Calculated properties

Compound & Symmetry & System & Method & Remark & Result \\
\hline
Na3LiNb4O12 & C2 & +1.5% biaxial strain in the (001) plane & r²SCAN & doubtful & directionally averaged hole effective mass (harmonic mean) 2.878 mₑ \\
AgNa3S2 & Ibam & (001) biaxial strain, ε = -0.5% & RPBE & - & directionally averaged hole effective mass (harmonic mean) 1.528 mₑ; ΔE vs. the undeformed cell 0.182 meV atom⁻¹; half-trace of the in-plane stress tensor (compression negative) -0.238 GPa \\
titanium orthosilicate (TiSiO4) & P321 & - & revTPSS & doubtful & directionally averaged hole effective mass (harmonic mean) 2.247 mₑ \\
KLaTi2O6 & Pmm2 & - & PBEsol & doubtful & directionally averaged hole effective mass (harmonic mean) 1.186 mₑ \\
ordered Ba0.5Sr0.5HfO3 & P4/mmm & at 6 gigapascals & r²SCAN & doubtful & directionally averaged hole effective mass (harmonic mean) 1.231 mₑ \\
Sc2AlGaSb4 & P3m1 & - & PBE & - & directionally averaged hole effective mass (harmonic mean) 0.226 mₑ \\
B3GaN2P2 & Pmm2 & at 4 gigapascals & LDA & - & directionally averaged hole effective mass (harmonic mean) 0.321 mₑ \\
ordered Ga0.25Al0.75P0.75As0.25 & R3m & -1.2% uniaxial strain parallel to [0001] & LDA & - & directionally averaged hole effective mass (harmonic mean) 0.287 mₑ; ΔE vs. the undeformed cell 1.427 meV atom⁻¹; stress along the uniaxial loading direction (positive for tension) -1.803 GPa \\
SSeW & P-6m2 & (0001) biaxial strain, ε = +2% & r²SCAN & - & directionally averaged hole effective mass (harmonic mean) 0.615 mₑ \\
PtS6Sn2 & P-3m1 & - & LDA & doubtful & directionally averaged hole effective mass (harmonic mean) 1.544 mₑ \\
ordered Ta0.5Nb0.5SbO5 & Pm & - & vdW-DF-C09 & - & directionally averaged hole effective mass (harmonic mean) 2.505 mₑ \\
AlCd2InO5 & P63/mmc & - & r²SCAN & - & directionally averaged hole effective mass (harmonic mean) 3.649 mₑ \\
ordered Ge0.25Si0.75 & Pmn21 & - & PBE & - & directionally averaged hole effective mass (harmonic mean) 0.229 mₑ \\
HfZrSnGeO8 & Pm & -1.5% uniaxial strain along [001] & PBEsol & - & directionally averaged hole effective mass (harmonic mean) 1.762 mₑ; ΔE vs. the undeformed cell 1.230 meV atom⁻¹; stress along the uniaxial loading direction (positive for tension) -1.999 GPa \\
ordered In0.5Ga0.5S & P-6m2 & - & LDA & - & directionally averaged hole effective mass (harmonic mean) 0.285 mₑ \\
ordered Hf0.75Zr0.25S1.5Se0.5 & Pm & - & optB86b-vdW & - & directionally averaged hole effective mass (harmonic mean) 0.400 mₑ \\
α-quartz-type FePO4 & P3121 & -1% biaxial strain in the (11-20) plane & PBEsol & not the ground state; doubtful: the result may have an error that comes from the set-up or the analysis & directionally averaged hole effective mass (harmonic mean) 3.923 mₑ \\
double perovskite La2MgO6Ti & - & at 3 gigapascals & vdW-DF2 & doubtful & directionally averaged hole effective mass (harmonic mean) 1.216 mₑ \\
ordered SrZr0.5Ti0.5O3 & Amm2 & input structure: Amm2 (No. 38) & LDA & doubtful & directionally averaged hole effective mass (harmonic mean) 1.394 mₑ \\
ordered Sc0.5Al0.25In0.25N & Pmm2 & (001) biaxial strain, ε = -2.4% & PBEsol & - & directionally averaged hole effective mass (harmonic mean) 0.594 mₑ; ΔE vs. the undeformed cell 19.16 meV atom⁻¹; half-trace of the in-plane stress tensor (compression negative) -11.84 GPa \\
BiSb3Te6 & - & sheet, strained +1% along both in-plane axes & PBEsol+D3(BJ) & doubtful & directionally averaged hole effective mass (harmonic mean) 0.428 mₑ \\
half-Heusler FeSbTa & F-43m & +3% axial strain along [110] at fixed cross-section & PBE & doubtful & directionally averaged hole effective mass (harmonic mean) 0.972 mₑ \\
GeSi10Sn & Cm & +2.4% (001) biaxial strain, out-of-plane dimension fixed & PBEsol & doubtful: the gap is so narrow that the bands may be inverted & directionally averaged hole effective mass (harmonic mean) 0.181 mₑ \\
ordered WSe0.25Te1.75 & P3m1 & - & LDA & - & directionally averaged hole effective mass (harmonic mean) 1.278 mₑ \\